G0W0@r²SCAN predicts that InGa3O6 (indium gallium oxide) (Cm, No. 8) (start: r²SCAN, carriers: both) has a G0W0 electron effective mass along the lightest direction of 0.24 m_0, a G₀W₀ conduction-band effective mass in the heavy-mass direction of 0.27 m_0, an assured DOS mass m_d* for electrons from G₀W₀ of 0.25 m_0, a G₀W₀ conduction-band complexity factor of 1, an assured electron complexity factor (G0W0) of 1 and a G₀W₀ quasiparticle hole mass in the direction of smallest mass of 0.68 m_0. G0W0@r²SCAN predicts that high-temperature BaGeO3 (start: r²SCAN, carriers: electrons) has a G0W0 electron effective mass along the lightest direction of 0.34 m_0, a G₀W₀ conduction-band effective mass in the heavy-mass direction of 0.41 m_0, an assured DOS mass m_d* for electrons from G₀W₀ of 0.37 m_0, a G₀W₀ conduction-band complexity factor of 1 and an assured electron complexity factor (G0W0) of 1. G0W0@r²SCAN gives Y2Te3 (Fddd) (start: r²SCAN, carriers: electrons) a G0W0 electron effective mass along the lightest direction of 0.34 m_0, a G₀W₀ conduction-band effective mass in the heavy-mass direction of 0.35 m_0, an assured DOS mass m_d* for electrons from G₀W₀ of 0.48 m_0, a G₀W₀ conduction-band complexity factor of 4.3 and an assured electron complexity factor (G0W0) of 1.8. G0W0@r²SCAN predicts that In2S3 (I41/amd) (start: r²SCAN, carriers: electrons) has a G0W0 electron effective mass along the lightest direction of 0.18 m_0, a G₀W₀ conduction-band effective mass in the heavy-mass direction of 0.20 m_0, an assured DOS mass m_d* for electrons from G₀W₀ of 0.18 m_0, a G₀W₀ conduction-band complexity factor of 0.9 and an assured electron complexity factor (G0W0) of 0.9. G0W0@r²SCAN gives Sr3Zr2O7 (strontium zirconium oxide) (I4/mmm, No. 139) (start: r²SCAN, carriers: electrons) a G0W0 electron effective mass along the lightest direction of 0.36 m_0, a G₀W₀ conduction-band effective mass in the heavy-mass direction of 33.41 m_0, an assured DOS mass m_d* for electrons from G₀W₀ of 1.01 m_0, a G₀W₀ conduction-band complexity factor of 2.6 and an assured electron complexity factor (G0W0) of 2.6. G0W0@r²SCAN predicts that KNa3Ga4Se6 (potassium sodium gallium selenide) (C2/m, No. 12) (start: r²SCAN, carriers: electrons) has a G0W0 electron effective mass along the lightest direction of 0.22 m_0, a G₀W₀ conduction-band effective mass in the heavy-mass direction of 0.34 m_0, an assured DOS mass m_d* for electrons from G₀W₀ of 0.24 m_0, a G₀W₀ conduction-band complexity factor of 1 and an assured electron complexity factor (G0W0) of 1. G0W0@HSE06 gives In2GeSe (I-42d, No. 122) (start: HSE06, carriers: electrons) a G0W0 electron effective mass along the lightest direction of 0.04 m_0, a G₀W₀ conduction-band effective mass in the heavy-mass direction of 0.04 m_0, an assured DOS mass m_d* for electrons from G₀W₀ of 0.04 m_0, a G₀W₀ conduction-band complexity factor of 0.9 and an assured electron complexity factor (G0W0) of 0.9.